| Compound | Symmetry | Functional | Result |
|---|---|---|---|
| rhombohedral NiSbO2 | R-3m | r2SCAN+U | Ni 3d electron count per atom (filled states) 8.2; mean energy of the filled nickel 3d states measured from the Fermi level -3.21 eV; Sb 5s electron count per atom (filled states) 1.5; mean energy of the filled antimony 5s states measured from the Fermi level -8.56 eV; Sb 5p electron count per atom (filled states) 2.2; mean energy of the filled antimony 5p states measured from the Fermi level -4.48 eV |
| half-Heusler HfNiSn | F-43m | r2SCAN | stiffness matrix element C11 265 GPa; stiffness matrix element C12 75.1 GPa; stiffness matrix element C44 81.2 GPa |
| cubic MnRuPdGa | F-43m | r2SCAN | lightness (L*) 76; CIELAB a* -4; CIE 1976 b* coordinate 0.00; metric chroma C*ab 4 |
| BaAg2Sn2 | P4/nmm | r2SCAN | unscreened Drude plasma energy 4.97 eV; lowest bare plasma energy over all polarisations 3.82 eV; lowest plasmon energy 10.72 eV; localized surface plasmon resonance quality factor −ε1/ε2 at 633 nm 0.61; solar absorptance of an opaque sample 39 %; visible light transmission (VLT) through a 10 nm film 48 % |
| orthorhombic Ca2Pt3Sn5 | Cmc2_1 | r2SCAN | average volume per atom 22.0 Å³/atom |
| orthorhombic TaMnSi | Pnma | r2SCAN | calculated band gap including spin-orbit coupling 0.00 eV |
| monoclinic Na2CeMgSe4 | P2/m | r2SCAN+rVV10 | DOS effective mass md* of the conduction band 38 m_0; conduction-band effective DOS at 300 K 5.9e+21 per cm³; ΔE to next CB 0.00 eV; mh* 1.9 m_0; DOS effective mass m*_DOS (holes) 5.1 m_0; effective DOS Nv (T = 300 K) 2.9e+20 per cm³ |
| triclinic GaTiF6 | P-1 | r2SCAN+U | minimum gallium–fluorine bond distance d_min 1.88 Å; minimum titanium–fluorine bond distance d_min 1.95 Å |
| monoclinic HfTiC | C2/m | r2SCAN | N(EF) 0.56 per eV per atom |
| monoclinic C13H8Cu2N3O4 | Cc | r2SCAN+rVV10 | calculated smallest direct gap 1.38 eV |
| In8Sn | I4/mmm | r2SCAN | stiffness matrix element C11 72.3 GPa; stiffness matrix element C12 25.1 GPa; stiffness matrix element C13 35.1 GPa; stiffness matrix element C33 52.6 GPa; stiffness matrix element C44 1.2 GPa; stiffness matrix element C66 6.7 GPa |
| cubic V6AuSb | Pm-3 | r2SCAN | volume dependence of the magnetic moment, ∂ln m/∂ln V 2.77; B 133 GPa |
| triclinic ZnInF5·7H2O | P-1 | r2SCAN+rVV10 | valence-band separation Ev1 − Ev2 0.00 eV |
| tetragonal Sr4GeSe5 | I4 | r2SCAN+rVV10 | stiffness matrix element C16 -12.0 GPa |
| orthorhombic Rb2NaInSb2 | Ibam | r2SCAN+rVV10 | hole effective mass along the a axis 0.44 m_0; hole effective mass along c 1.1 m_0; m*h,b 18 m_0 |
| monoclinic Ca8CdTl2 | C2/m | r2SCAN | Cd local moment -0.06 μ_B |